Crystal	Space group	Case	Functional	Remark	Result
amorphous organosilicate dielectric (SiCOH) containing one -CH3 group per silicon atom (simulated as Si22C22O33H66)	-	one HCl molecule, at one cell's lowest site, centred 2.51 Å from the nearest atom of the undisturbed glass, closest contact H to O 1.82 Å	PBE0-D3(BJ) on r²SCAN+rVV10 geometries	not checked against measurements; the glass is a bond-switching model	dissolution energy (referenced to the free gas, negative if favorable) -0.40 eV
amorphous SiO2 with 4.1 OH per nm²	-	reaction O-H* + (O)2HfCl2* → (O)3HfCl* + HCl (later ligand exchange; following O-H* + HfCl4 → O-HfCl3* + HCl and then O-H* + O-HfCl3* → (O)2HfCl2* + HCl; the grafted Hf is bonded to two O and one OH of the surface), 1.45 nm² cell	ωB97M-V//r²SCAN+rVV10	r2SCAN+rVV10 missed its lab check on barriers; one patch of a glass that a learned potential made	E_a 0.94 eV; reverse activation energy from the adsorbed products 0.21 eV; energetic span δE, max(E_j − E_i) with state j after state i, desorption included 1.27 eV
gaseous CuF(vtms)	-	name: fluoro(vinyltrimethylsilane)copper	binary-encounter-Bethe (BEB) theory on Hartree-Fock orbitals with an ωB97M-V threshold	not checked against measurements; its ionization threshold is unsure; Hartree-Fock's electronic state may differ from DFT's	Maxwellian-averaged ionization rate coefficient at an electron temperature of 2 eV 2e-16 m³/s; Maxwellian-averaged ionization rate coefficient at an electron temperature of 3 eV 2e-15 m³/s; Maxwellian-averaged ionization rate coefficient at an electron temperature of 5 eV 1.6e-14 m³/s; Maxwellian-averaged ionization rate coefficient at an electron temperature of 10 eV 1e-13 m³/s
N dangling bond (back-bonded to two Si) near the nitrided SiO2/Si(110) interface	-	0.3 Å into the amorphous SiO2 from interface 2, total charge +1, reaction: N-H + H in a bond of the channel → bare N + H2	r2SCAN	one path at one site in one model; a route with other bond changes is lower; not checked against measurements	ΔE‡ (forward) 2.20 eV; E_TS − E_FS 1.80 eV
amorphous InGaZnO4 quenched at 270 K/ps	-	O atom (neighbours Zn at 1.98 Å (which has 5 O), In at 2.05 Å (4 O), In at 2.13 Å (5 O); 2.74 Å from the defect) at interstitial H (charge -1; as H on metal; nearest metals Zn at 1.7 Å, In at 1.9 Å, Ga at 2.9 Å, In at 3.1 Å and Ga at 3.5 Å)	r2SCAN	such values missed their lab check; a learned potential made the glass; usually not the lowest form at this charge; includes a lasting rearrangement of the glass	electric quadrupole coupling constant C_Q of the O-17 nucleus 5.73 MHz; electric-field-gradient (EFG) asymmetry η 0.67
aqueous cleavage of the Ge-S bond of Ge(OH)3-SGeH3 (a cluster model of sulfur-passivated germanium) by HF	-	3 further explicit waters, etchant at 1 mol/L, associative path	r²SCAN-D4/SMD//B3LYP-D4	this method missed its lab check; the change with temperature is unreliable; a lower path may exist	lg(k/s⁻¹) per bond from Eyring theory at 80 °C and c(etchant) = 1 mol/L 2.1
the gas-phase reaction HfCp2Cl2 + SiF(OH)(OSiH3)2 → Hf(OSiF(OSiH3)2)CpCl2 + CpH	-	second reactant: a molecular model of a silanol beside a fluoride; surface modeled: silica	transition-state theory with Eckart tunneling on PBE0-D3(BJ)//ωB97X-D3(BJ)	not checked against measurements	log10 k at 100 °C (high-pressure limit, k in cm³ molecule⁻¹ s⁻¹) -22.8; log10 k at 200 °C (high-pressure limit, k in cm³ molecule⁻¹ s⁻¹) -21.7; log10 k at 300 °C (high-pressure limit, k in cm³ molecule⁻¹ s⁻¹) -21.0; log10 k at 400 °C (high-pressure limit, k in cm³ molecule⁻¹ s⁻¹) -20.5
LiMg2Ga	Fm-3m	r2SCAN structure	PBEsol + Boltzmann transport with a constant mean free path	the same calculation in r2SCAN missed its lab check	295 K ordinary Hall coeff. (low field, − for electrons, + for holes) -0.527 ×10⁻¹⁰ m³/C
Cu	Fm-3m	substitutional S atom	RPBE	the same calculation in PBEsol missed its lab check	isotropic elastic dipole (positive for lattice expansion) 3.1 eV
interstitial O near the interface of amorphous Al2O3 on amorphous InGaZn4O7	-	2.3 Å into the amorphous Al2O3 from interface 2, bonded to 3 Al at charge 0, bonded to 3 Al at charge -2	HSE06	one site in one model; a metastable level; the defect moves or rebonds away from this site; not converged with the cell's size; this method missed its lab check	ε(-1/-2) − E_VBM, a-Al2O3 1.38 eV; trap level (-1/-2) below E_C of a-Al2O3 4.05 eV
TaI5* + SiI3* → TaI4* + SiI4* step on the (10-12) surface of TaSi2 with Si termination	-	-	harmonic transition-state theory on RPBE//rev-vdW-DF2	close to its periodic image, so may depend on the cell's size; a lower path, on which other bonds change too, may exist; the barrier may be far too high, as the path may not begin at the reactant's lowest pose; further bonds break past the saddle	log10(k_f/s⁻¹) at 200 °C, per site at unit coverages 3.3; log10(k_f/s⁻¹) at 300 °C, per site at unit coverages 5.0; log10(k_f/s⁻¹) at 400 °C, per site at unit coverages 6.2; log10 of the reverse rate coefficient in s⁻¹ per surface site at 300 °C, for unit coverages of the reacting species 5.1
N–Ru pair (neutral atoms, isolated)	-	lowest electronic state found, relative to the separate atoms	scalar-relativistic LDA	not checked against measurements	interatomic potential energy U(r) at r = 0.15 Å 10098.7 eV; interatomic potential energy U(r) at r = 0.2 Å 5937.2 eV; interatomic potential energy U(r) at r = 0.25 Å 3732.6 eV; interatomic potential energy U(r) at r = 0.3 Å 2437.3 eV; interatomic potential energy U(r) at r = 0.35 Å 1651.7 eV; interatomic potential energy U(r) at r = 0.4 Å 1160.3 eV
interstitial O2 molecule in a-InGaZnO of composition In:Ga:Zn = 5:1:3	-	charge -1, as a superoxide ion, with O bonded to Zn at 2.10 Å, In at 2.28 Å, and O bonded to Zn at 2.21 Å, Zn at 2.26 Å	r2SCAN	a learned potential made the glass	d_O–O 1.327 Å; highest harmonic vibrational frequency of the defect atoms (host fixed) 1161 1/cm; mean Bader charge on those oxygen atoms -0.41 e
alpha-Zr	-	r2SCAN structure	HSE06 + Boltzmann transport with a constant mean free path	the same calculation in r2SCAN missed its lab check	ordinary Hall coefficient R_0 at 295 K in a weak field parallel to a (negative for electron-like carriers) -2.55 ×10⁻¹⁰ m³/C; initial slope dρ_H/dB of the ordinary Hall resistivity at 295 K for B ∥ c (negative if electron-like) 0.505 ×10⁻¹⁰ m³/C; 295 K ordinary Hall coeff. (low field, avg. over directions, − for electrons, + for holes) -1.53 ×10⁻¹⁰ m³/C
an isolated pair of neutral Rb and Pd atoms	-	lowest electronic state found, relative to the separate atoms	scalar-relativistic MP2	not checked against measurements	interatomic potential energy U(r) at r = 1 Å 191.4 eV; interatomic potential energy U(r) at r = 1.1 Å 118.7 eV; interatomic potential energy U(r) at r = 1.2 Å 74.52 eV; interatomic potential energy U(r) at r = 1.3 Å 47.01 eV; interatomic potential energy U(r) at r = 1.4 Å 29.46 eV; interatomic potential energy U(r) at r = 1.5 Å 18.13 eV
cubic Y2O3	Ia-3	Cu in an interstitial position	r2SCAN	-	closest copper–oxygen distance, charge state +3 2.10 Å; closest copper–oxygen distance, charge state +2 2.08 Å